crystal, space group, theory, ε_elec from r2SCAN
TlInF6, R-3, r2SCAN meta-GGA, 2.50
BeI2 (beryllium diiodide), #33, r2SCAN meta-GGA, 3.89
ordered Ga0.5Al0.5S, #160, r2SCAN meta-GGA, 5.62
Ba2MgO3, C2/c, r2SCAN meta-GGA, 3.72
Na2S3 (disodium trisulfide), #15, r2SCAN meta-GGA, 4.16
Be2GeS4, #121, r2SCAN meta-GGA, 5.64
Cs3CuSiTe3Se, #8, r2SCAN meta-GGA, 4.41
MgMoSeO6, P21212, r2SCAN meta-GGA, 4.16
ordered Hg0.25Zn0.75Te, #31, r2SCAN meta-GGA, 8.55
HfGeO4 (hafnium germanate), #65, r2SCAN meta-GGA, 4.32
HgMoAs2Se2, #156, r2SCAN meta-GGA, 14.15
GaSiCN, #156, r2SCAN meta-GGA, 5.89
sodium iridium selenide (NaIrSe2), #164, r2SCAN meta-GGA, 10.10
tetragonal scheelite bismuth orthovanadate, #88, r2SCAN meta-GGA, 6.49
magnesium aluminum boride (MgAlB6), #64, r2SCAN meta-GGA, 10.67
HgZn2SbI3, #25, r2SCAN meta-GGA, 6.44